Computed values

the gas-phase ion-pair formation e⁻ + GeClBr → GeCl⁺ + Br⁻ + e⁻ was studied in ωB97M-V//ωB97X-D3(BJ) (remark: not checked against measurements), where its thermodynamic energy threshold E$_{thr}$ at 0 K equals 7.46 eV.
the gas-phase dissociative electron attachment e⁻ + MoCp(allyl)(CO) → MoCp(CO) + allyl⁻ was studied in ωB97M-V//ωB97X-D3(BJ) (remark: not checked against measurements; a ground state's spin is unsure), where its thermodynamic energy threshold E$_{thr}$ at 0 K equals 2.93 eV.
the gas-phase dissociative ionization e⁻ + BH(NEtMe) → B(NEtMe) + H⁺ + 2 e⁻ was studied in B2GP-PLYP-D3(BJ)//ωB97X-D3(BJ) (remark: not checked against measurements), where its thermodynamic energy threshold E$_{thr}$ at 0 K equals 16.58 eV.
the gas-phase dissociative electron attachment e⁻ + Zn(NHMe)2 → Zn(NHMe)⁻ + NHMe was studied in r²SCAN-D4//ωB97X-D3(BJ) (remark: not checked against measurements), where its thermodynamic energy threshold E$_{thr}$ at 0 K equals 1.84 eV.
the gas-phase dissociative electron attachment e⁻ + nBuNH2 → NH2CH2CH2⁻ + C2H5 (parent molecule: butylamine) was studied in r²SCAN-D4//ωB97X-D3(BJ) (remark: not checked against measurements), where its thermodynamic energy threshold E$_{thr}$ at 0 K equals 3.24 eV.
the gas-phase electron-impact dissociative ionization Ni(O$_{2}$CH)$_{2}$ + e⁻ → O$_{2}$CH⁺ (rearranged) + Ni(O$_{2}$CH) + 2e⁻ was studied in PBE0-D3(BJ)//ωB97X-D3(BJ) (remark: not checked against measurements; a ground state's spin is unsure), where its thermodynamic energy threshold E$_{thr}$ at 0 K equals 11.74 eV.
the gas-phase dissociative electron attachment e⁻ + SiEt2Cl → SiEtCl⁻ + C2H5 was studied in PBE0-D3(BJ)//ωB97X-D3(BJ) (remark: not checked against measurements), where its thermodynamic energy threshold E$_{thr}$ at 0 K equals 1.35 eV.
Within r²SCAN-D4//ωB97X-D3(BJ), the reaction AlF$_{3}$(C$_{2}$H$_{4}$)(g) + e⁻ → AlF$_{3}$⁻(g) + C$_{2}$H$_{4}$⁺(g) + e⁻ (remark: not checked against measurements) is found to have a thermodynamic energy threshold E$_{thr}$ at 0 K of 9.86 eV.
the gas-phase dissociative electron attachment e⁻ + AuCl(PMe3) → Au(PMe3) + Cl⁻ was studied in B2GP-PLYP-D3(BJ)//ωB97X-D3(BJ) (remark: not checked against measurements), where its thermodynamic energy threshold E$_{thr}$ at 0 K equals 1.15 eV.
Within PBE0-D3(BJ)//ωB97X-D3(BJ), the electron-attachment-induced fragmentation of vapor-phase Nb(O)H3 into Nb(O)H2⁻ and neutral H (remark: not checked against measurements) is found to have a thermodynamic energy threshold E$_{thr}$ at 0 K of 1.29 eV.
Within PBE0-D3(BJ)//ωB97X-D3(BJ), the gas-phase dissociative ionization e⁻ + Si(OMe)2 → Si(OMe)⁺ + OCH3 + 2 e⁻ (remark: not checked against measurements) is found to have a thermodynamic energy threshold E$_{thr}$ at 0 K of 10.89 eV.
the gas-phase ion-pair formation e⁻ + GaH2(OMe) → GaH(OMe)⁺ + H⁻ + e⁻ was studied in PBE0-D3(BJ)//ωB97X-D3(BJ) (remark: not checked against measurements), where its thermodynamic energy threshold E$_{thr}$ at 0 K equals 9.76 eV.
the gas-phase DEA reaction SnF$_{3}$I + e⁻ → SnF$_{3}$ + I⁻ was studied in CCSD(T)//ωB97X-D3(BJ) (remark: not checked against measurements), where its thermodynamic energy threshold E$_{thr}$ at 0 K equals -0.41 eV.
Within r²SCAN-D4//ωB97X-D3(BJ), the gas-phase dissociative electron attachment e⁻ + SbH2Me → SbHMe⁻ + H (remark: not checked against measurements) is found to have a thermodynamic energy threshold E$_{thr}$ at 0 K of 1.73 eV.
Within ωB97M-V//ωB97X-D3(BJ), the gas-phase dissociative ionization e⁻ + ScCl2(OEt) → ScCl2 + OEt⁺ (rearranged) + 2 e⁻ (remark: not checked against measurements; unsure, as CCSD(T) disagrees) is found to have a thermodynamic energy threshold E$_{thr}$ at 0 K of 11.24 eV.
Within PBE0-D3(BJ)//ωB97X-D3(BJ), the EI fragmentation of gaseous In(OSiH$_{3}$) to In⁺ (In(OSiH$_{3}$) + e⁻ → In⁺ + SiH$_{3}$O + 2e⁻) (remark: not checked against measurements) is found to have a thermodynamic energy threshold E$_{thr}$ at 0 K of 10.08 eV.